Simulation summary

The recoil ejection of Si2Br5 from the surface of initially bare Si(100), with buckled dimers (p(2×2)), then modified (added Br: 13.5 per nm²) (kick along the outward normal to the group Si2Br5 as a whole, which has 1 Si-Si bond to the surface and whose Si lies 3.48 Å below the highest atom, 1.18 nm² cell at 0 K) was studied in r²SCAN molecular dynamics (remark: not checked against measurements; may be off, as the trajectory didn't conserve energy well), where its estimated asymptotic outward kinetic energy of Si2Br5 for an initial recoil energy of 1.925 eV equals 0.05 eV.